Calculated properties

Calculations on the reaction PH3(g) + Cl* → PH2* + HCl(g) (exchange with a surface group; the two bonds swap partners) at a surface Ge atom on Cl-covered Ge(110) (1.36 nm² cell) with r2SCAN+rVV10 (remark: not checked against measurements; includes the strain of a crowded layer) yield a binding energy before reaction (negative if bound) of -0.21 eV, an E(separated products) − E(separated reactants) of 0.05 eV, an energy change from separated reactants to products still adsorbed on the surface of -0.15 eV and an E$_{des}$ (product) of 0.20 eV.
With HSE06-D3(BJ)//r2SCAN+rVV10, we obtain for the etch step (*O)SiF3 + HCl(g) → *OH + SiClF3(g) (HCl breaking the last Si-O back bond; once the site has reacted with 2 HF) on (101) α-cristobalite SiO$_2$ bearing 4.9 NH$_2$ groups per nm² (1.63 nm² cell) (remark: not checked against measurements; a proton is already shared or passed in the adsorbed state; the surface is metastable, as it has a lower form) a binding energy of the reactant to the surface (negative if bound) of -0.90 eV.
With rev-vdW-DF2//r2SCAN+rVV10, we obtain for the etch step *TiBr3 + HBr(g) → *TiBr3-Br + H (on 1 O), where Br is shared with Ti (HBr splitting its H-Br bond; once the site has reacted with 3 HBr) on bare anatase TiO2(001) (1.28 nm² cell) (remark: not checked against measurements; the surface is metastable, as it has a lower form) an initial-state adsorption energy E$_{ads}$ (negative values indicate binding) of -0.52 eV.
With RPBE//r2SCAN+rVV10, we obtain for the reaction N-H* + VO(OiPr)3 → N-VO(OiPr)2* + iPrOH (first ligand exchange) on beta-Si$_3$N$_4$ (0001) surface, 6.0 NH$_2$/nm² + 6.0 NH/nm² (1.50 nm² cell) (remark: not checked against measurements) a binding energy before reaction (negative if bound) of 0.33 eV, an E(separated products) − E(separated reactants) of 0.60 eV, an energy change from separated reactants to products still adsorbed on the surface of 0.83 eV and an E$_{des}$ (product) of -0.24 eV.
Calculations on the etch step (*Si)GeCl3 + H(g) → *Si• + GeHCl3(g) (H• breaking the last Ge-Si back bond, from the Ge side; once the site has reacted with 2 Cl2) on Si$_{0.5}$Ge$_{0.5}$(100)-(2×1) with one Cl per dimer atom (at a site where one Ge atom starts bonded to Cl at 2.17, Cl at 2.17, Cl at 2.17, Si at 2.52 Å, 1.22 nm² cell) with r2SCAN+rVV10 (remark: not checked against measurements; includes the strain of a crowded layer; one random arrangement of the alloy) yield an initial-state adsorption energy E$_{ads}$ (negative values indicate binding) of -0.08 eV and an energy of reaction at the most favorable site found, from isolated reactants to desorbed products of -2.93 eV.
With rev-vdW-DF2//r2SCAN+rVV10, we obtain for the ligand transfer F* + Sn(acac)2 → acac* + SnF(acac), which hands acac to a top Hf atom (originally bonded to 6 F) on HfF$_4$(100) (1.52 nm² cell) (remark: not checked against measurements) an initial-state adsorption energy E$_{ads}$ (negative values indicate binding) of -1.64 eV, an energy of reaction between the separated reactants and the separated products of -1.18 eV, a reaction energy with products still adsorbed, relative to the separated reactants of -1.28 eV, a reaction energy of the product desorption step of 0.11 eV and a reaction energy ΔE = E(separated products) − E(separated reactants), lowest-energy surface structure found of -1.26 eV.
With HSE06-D3(BJ)//r2SCAN+rVV10, we obtain for the reaction SiF4(g) → SiF3* + F* (dissociative adsorption; SiF3 goes to the Si atom and F to the C atom) at an atom of a step's edge and the lower terrace's nearest (bare Si and bare C) on bilayer-stepped 4H-SiC(000$\bar{1}$), otherwise H-saturated (2.62 nm² cell) (remark: not checked against measurements) a binding energy before reaction (negative if bound) of -0.37 eV, a ΔE$_{rxn}$ from the separated reactants to the product of -0.86 eV and an energy change from the separated reactants to the product, at the best site located of -3.07 eV.
Calculations on the reaction SiH2Cl2(g) + H* → SiH2Cl* + HCl(g) (exchange with a surface group; the molecule's Cl atom bonds to the surface group's H atom, and the rest of the molecule stays on the surface) at a surface N atom on hydrogen-covered AlN(000$\bar{1}$) (H on three top atoms in four, 1.00 nm² cell) with HSE06-D3(BJ)//r2SCAN+rVV10 (remark: not checked against measurements) yield an initial-state adsorption energy ΔE$_{ads}$ (negative if energetically favourable) of -1.88 eV, a net energy change from isolated reactants to isolated products of -0.03 eV, a relative energy of the adsorbed product state before desorption (separated reactants = 0) of -0.35 eV and an energy cost of releasing the product molecule from the surface into the gas phase of 0.32 eV.
With rev-vdW-DF2//r2SCAN+rVV10, we obtain for the etch step (*Si)2(*SiH)Si(NH2) + HCl(g) → (*Si)2SiCl(NH2) + *SiH2 (HCl breaking the Si-Si dimer bond) on Si(100)-2×1 with the dangling bond of every dimer atom saturated by one H (1.18 nm² cell) (remark: not checked against measurements; a proton is already shared or passed in the adsorbed state) a binding energy of the reactant to the surface (negative if bound) of -0.66 eV.
Calculations on the reaction O-H* + LaCp3 → O-La(C5H5)2* + CpH (first ligand exchange) on hydroxylated (0001) slab of hexagonal La$_2$O$_3$ bearing 10.0 OH per square nanometer of surface (1.20 nm² cell) with RPBE//r2SCAN+rVV10 (remark: not checked against measurements) yield a binding energy before reaction (negative if bound) of 0.07 eV, an E(separated products) − E(separated reactants) of 0.03 eV, an energy of reaction from isolated reactants to isolated products, at the best site identified of 0.04 eV, an energy change from separated reactants to products still adsorbed on the surface of 0.49 eV and an E$_{des}$ (product) of -0.46 eV.
Calculations on the reaction O-H* + SiH3(NiPr2) → O-SiH3* + HNiPr2 (first ligand exchange) on hydroxylated (111) surface of bixbyite-type Y$_2$O$_3$, bearing 3.1 bridging OH groups per square nanometre (1.94 nm² cell) with ωB97M-V//r2SCAN+rVV10 (remark: not checked against measurements) yield a binding energy before reaction (negative if bound) of -1.36 eV, an E(separated products) − E(separated reactants) of -0.07 eV, an energy of reaction from isolated reactants to isolated products, at the best site identified of -0.97 eV, an energy change from separated reactants to products still adsorbed on the surface of -0.94 eV and an E$_{des}$ (product) of 0.86 eV.
Calculations on the etch step *ZrBr2 + HBr(g) → *ZrBr2-Br + H (on 1 O), where Br is shared with Zr (HBr splitting its H-Br bond; once the site has reacted with 2 HBr) on bare m-ZrO$_2$(001) (1.07 nm² cell) with HSE06-D3(BJ)//r2SCAN+rVV10 (remark: not checked against measurements; the surface is metastable, as it has a lower form) yield a binding energy of the reactant to the surface (negative if bound) of -0.54 eV.
Calculations on the ligand transfer F* + SiF2Cl2 → Cl* + SiF3Cl, which hands Cl to a top Hf atom (originally bonded to 5 F and 3 O) on HfO$_2$($\bar{1}$11) (monoclinic, fluorinated surface, 18.3 F/nm²) (1.31 nm² cell) with ωB97M-V//r2SCAN+rVV10 (remark: not checked against measurements; the starting site has a lower form; the surface is metastable, as it has a lower form) yield an initial-state adsorption energy E$_{ads}$ (negative values indicate binding) of -0.58 eV, a reaction energy with products still adsorbed, relative to the separated reactants of -0.18 eV and a reaction energy ΔE = E(separated products) − E(separated reactants), lowest-energy surface structure found of -0.16 eV.
With HSE06-D3(BJ)//r2SCAN+rVV10, we obtain for the ligand transfer F* + Sn(acac)2 → acac* + SnF(acac), which hands acac to a top Sn atom (originally bonded to 5 O and 1 F) on fluorinated rutile SnO$_2$(110) (9.3 F/nm²) (1.29 nm² cell) (remark: not checked against measurements; a structure isn't fully relaxed; its electronic state is in doubt; sensitive to the slab's thickness) an initial-state adsorption energy E$_{ads}$ (negative values indicate binding) of -3.52 eV.
With HSE06-D3(BJ)//r2SCAN+rVV10, we obtain for the reaction B(C2H5)3(g) + H* → B(C2H5)2* + C2H6(g) (exchange with a surface group; the molecule's C atom bonds to the surface group's H atom, and the rest of the molecule stays on the surface) at a surface N adatom on H-covered InN(0001) surface with (2×2) periodicity and N adatoms (1.30 nm² cell) (remark: not checked against measurements) a binding energy before reaction (negative if bound) of -1.72 eV, an E(separated products) − E(separated reactants) of -1.59 eV, an energy change from separated reactants to products still adsorbed on the surface of -1.94 eV and an E$_{des}$ (product) of 0.35 eV.
Calculations on the ligand transfer F* + SiCl2(CH3)2 → Cl* + SiFCl(CH3)2, which hands Cl to a top In atom (originally bonded to 3 O and 3 F) on fluorinated (111) surface of cubic bixbyite In$_2$O$_3$, 3.4 F atoms/nm² (1.78 nm² cell) with RPBE//r2SCAN+rVV10 (remark: not checked against measurements; the reagent may bind far more strongly at the surface's O) yield an initial-state adsorption energy E$_{ads}$ (negative values indicate binding) of 0.37 eV.
With r2SCAN+rVV10, we obtain for the etch step CH3F(g) → CH3 (on 2 Ag) + F (on 3 Ag) (CH3F breaking its C-F bond) on Ag (111) surface, no adsorbates (1.15 nm² cell) (remark: not checked against measurements) an initial-state adsorption energy E$_{ads}$ (negative values indicate binding) of -0.26 eV and a ΔE from the separated reactants to the product of -0.07 eV.
Calculations on the ligand transfer F* + GaCl3 → Cl* + GaFCl2, which hands Cl to a top Zr atom (originally bonded to 6 F) on β-ZrF$_4$ ($\bar{1}$11) surface (1.80 nm² cell) with RPBE//r2SCAN+rVV10 (remark: not checked against measurements) yield an initial-state adsorption energy E$_{ads}$ (negative values indicate binding) of 0.41 eV, an energy of reaction between the separated reactants and the separated products of 0.68 eV, a reaction energy with products still adsorbed, relative to the separated reactants of 0.64 eV and a reaction energy of the product desorption step of 0.04 eV.
With RPBE//r2SCAN+rVV10, we obtain for the reaction BH3 → BH2* + H* (dissociative adsorption) on uncovered Rh(111) surface (0.99 nm² cell) (remark: not checked against measurements; its electronic state is in doubt; r2SCAN+rVV10's magnetism here may be an artefact) a binding energy before reaction (negative if bound) of -1.96 eV.
Calculations on the ligand transfer F* + TiCl4 → Cl* + TiFCl3, which hands Cl to a top Sc atom (originally bonded to 6 F) on sixfold-coordinated site on ScF$_3$(100) (1.62 nm² cell) with HSE06-D3(BJ)//r2SCAN+rVV10 (remark: not checked against measurements) yield an initial-state adsorption energy E$_{ads}$ (negative values indicate binding) of -1.60 eV, an energy of reaction between the separated reactants and the separated products of -0.10 eV, a reaction energy with products still adsorbed, relative to the separated reactants of -0.90 eV and a reaction energy of the product desorption step of 0.79 eV.
Calculations on the ligand transfer F* + B(OCH3)3 → OCH3* + BF(OCH3)2, which hands OCH3 to a top Ga atom (originally bonded to 3 F and 2 O) on fluorinated beta-Ga$_2$O$_3$(010), 11.6 F/nm² (1.37 nm² cell) with rev-vdW-DF2//r2SCAN+rVV10 (remark: not checked against measurements; the surface is metastable, as it has a lower form) yield an initial-state adsorption energy E$_{ads}$ (negative values indicate binding) of -1.63 eV, an energy of reaction between the separated reactants and the separated products of -0.12 eV, a reaction energy with products still adsorbed, relative to the separated reactants of -0.23 eV, a reaction energy of the product desorption step of 0.11 eV and a reaction energy ΔE = E(separated products) − E(separated reactants), lowest-energy surface structure found of -0.36 eV.
Calculations on the etch step (*C)2(*CH)CH + HF(g) → (*C)2(*CH)CF + H2(g) (HF replacing H) on H-terminated diamond(100)-(2×1), one H per dimer atom (1.01 nm² cell) with HSE06-D3(BJ)//r2SCAN+rVV10 with a CCSD(T) cluster correction (remark: not checked against measurements) yield a binding energy of the reactant to the surface (negative if bound) of -0.13 eV, a net energy change from isolated reactants to isolated products of 0.83 eV, a relative energy of the adsorbed product state (separated reactants = 0) of 0.77 eV and an energy required to desorb the volatile reaction product of 0.06 eV.
Calculations on the reaction NH2N(CH3)2(g) → NH2* + N(CH3)2* (dissociative adsorption) at the two atoms of one dimer (bare As and bare As) on β phase of the clean GaAs(001)-c(4×4) surface (the dimer is the middle one of its block, 1.28 nm² cell) with r2SCAN+rVV10 (remark: not checked against measurements) yield a binding energy before reaction (negative if bound) of -0.52 eV.
With ωB97M-V//r2SCAN+rVV10, we obtain for the ligand transfer F* + BCl3 → Cl* + BFCl2, which hands Cl to a top Ga atom (originally bonded to 5 F; already with 1 Cl in place of as many F) on GaF$_3$(01$\bar{1}$2) surface at its five-coordinated site (2.01 nm² cell) (remark: not checked against measurements) an initial-state adsorption energy E$_{ads}$ (negative values indicate binding) of -1.18 eV.
With r2SCAN+rVV10, we obtain for the reaction Si2H6(g) → SiH3* + SiH3* (dissociative adsorption; SiH3 goes to the Ge atom and SiH3 to the Ga atom) at the two atoms of one dimer (bare Ge and bare Ga) on otherwise H-passivated Ge(001)-2×1 surface (2.56 nm² cell) (remark: not checked against measurements) a binding energy before reaction (negative if bound) of -0.44 eV and a ΔE$_{rxn}$ from the separated reactants to the product of -1.14 eV.
Calculations on the reaction Ga(CH3)3(g) → Ga(CH3)2* + CH3* (dissociative adsorption; Ga(CH3)2 goes to the Bi atom and CH3 to the Ga atom) at two bonded surface atoms (bare Ga and bare Bi) on GaAs(110) surface without adsorbates (1.35 nm² cell) with r2SCAN+rVV10 (remark: not checked against measurements) yield a binding energy before reaction (negative if bound) of -0.60 eV and a ΔE$_{rxn}$ from the separated reactants to the product of -1.11 eV.
With rev-vdW-DF2//r2SCAN+rVV10, we obtain for the reaction SiH2Cl2(g) → SiH2Cl* + Cl* (dissociative adsorption; SiH2Cl goes to the Ge atom and Cl to the B atom) at the two atoms of one dimer (bare Ge and bare B) on otherwise H-passivated Ge(001)-2×1 surface (2.56 nm² cell) (remark: not checked against measurements) a binding energy before reaction (negative if bound) of -0.34 eV.
With RPBE//r2SCAN+rVV10, we obtain for the ligand transfer O* + SO2Cl2 → O-SO2Cl* + Cl*, which hands Cl to a top Sc atom (originally bonded to 5 O) on bare bixbyite Sc$_2$O$_3$(111) surface (1.67 nm² cell) (remark: not checked against measurements) an initial-state adsorption energy E$_{ads}$ (negative values indicate binding) of 0.06 eV.
With r2SCAN+rVV10, we obtain for the reaction TiCl4 → TiCl3* + Cl* (dissociative adsorption) on uncovered Ni(111) surface (0.83 nm² cell) (remark: not checked against measurements) a binding energy before reaction (negative if bound) of -2.69 eV, a ΔE$_{rxn}$ from the separated reactants to the product of -2.55 eV and an energy change from the separated reactants to the product, at the best site located of -2.75 eV.